DFT results

Within r²SCAN, GaCoOsZr (F-43m) is found to have an elastic constant C44 of 103.0 GPa, a ν (Hill average) of 0.301, a polycrystalline longitudinal sound velocity of 5.400 km s⁻¹, a polycrystalline shear wave velocity of 2.883 km s⁻¹ and an elastic Debye temperature θD of 390.8 K.
Pd3Sb (Pm-3m) was studied in r²SCAN, where its elastic constant C44 equals 40.83 GPa, its ν (Hill average) equals 0.390, its polycrystalline longitudinal sound velocity equals 4.334 km s⁻¹, its polycrystalline shear wave velocity equals 1.837 km s⁻¹ and its elastic Debye temperature θD equals 243.9 K.
Fe6In2SnSb (P-6m2) was studied in SevenNet-0 (machine-learned potential), where its elastic constant C44 equals 26.91 GPa, its ν (Hill average) equals 0.383, its polycrystalline longitudinal sound velocity equals 4.099 km s⁻¹, its polycrystalline shear wave velocity equals 1.788 km s⁻¹ and its elastic Debye temperature θD equals 234.9 K.
Within SevenNet-0+D3(BJ) (machine-learned potential), ZrP2O6H2 (P-3m1) (keeping the ZrP2O6F2 lattice) is found to have an elastic constant C44 of 11.31 GPa and a ν (Hill average) of 0.228.
Within PET-OMat-S (machine-learned potential), Cd3BeMg2S6 (P3m1) is found to have an elastic constant C44 of 16.50 GPa, a ν (Hill average) of 0.372, a polycrystalline longitudinal sound velocity of 4.692 km s⁻¹, a polycrystalline shear wave velocity of 2.116 km s⁻¹ and an elastic Debye temperature θD of 249.1 K.
La5BaTe8 (I-4) was studied in SevenNet-0 (machine-learned potential), where its elastic constant C44 equals 13.48 GPa, its ν (Hill average) equals 0.328, its polycrystalline longitudinal sound velocity equals 3.168 km s⁻¹, its polycrystalline shear wave velocity equals 1.602 km s⁻¹ and its elastic Debye temperature θD equals 165.5 K.
Within PET-OMat-S (machine-learned potential), Co5Ru4 (I4/mmm) is found to have an elastic constant C44 of 184.3 GPa, a ν (Hill average) of 0.203, a polycrystalline longitudinal sound velocity of 5.769 km s⁻¹, a polycrystalline shear wave velocity of 3.522 km s⁻¹ and an elastic Debye temperature θD of 505.4 K.
Within MACE-MPA-0 (machine-learned potential), ZrTi2CrN4 (R3m) is found to have an elastic constant C44 of 142.7 GPa, a ν (Hill average) of 0.283, a polycrystalline longitudinal sound velocity of 8.044 km s⁻¹, a polycrystalline shear wave velocity of 4.425 km s⁻¹ and an elastic Debye temperature θD of 682.6 K.